Calculations on MnCuAu (Pnma) with r²SCAN yield a ΔH_f of -0.18 eV/atom. Calculations on Cu2F5H4N (Cc) with HSE06 yield a ΔH_f of -1.40 eV/atom. With r²SCAN, we obtain for Sr2NbMoO6 (P21/c) an energy of the FM state above the lowest magnetic order (collinear or noncollinear) of 154 meV per magnetic atom. With r²SCAN, we obtain for HfPtAl (P-62m) a cell volume per atom of 17.4 Å³ per atom. With r²SCAN, we obtain for Al2Ge2Y (P-3m1) a ρ of 4.63 g/cm^3, an energy relative to competing phases of -22 meV per atom, a cohesive energy (E_coh) of 4.30 eV/atom and a N(E_F) of 0.29 per eV per atom. With r²SCAN+U, we obtain for Be2CrF6 (I4/m) a largest site-resolved magnetic moment of 2.92 Bohr magnetons, a μ_0M of 0.00 T and an E(lowest non-FM order) − E(FM) of -532 meV per magnetic atom. With PBE, we obtain for Cu3Ta4S8 (R3m) a net spin moment of 0.00 μB/atom. With PBE, we obtain for C15 Fe2Hf (Fd-3m) a ρ of 11.29 g/cm^3, an energy relative to competing phases of -98 meV per atom, a cohesive energy (E_coh) of 5.76 eV/atom and a N(E_F) of 0.67 per eV per atom.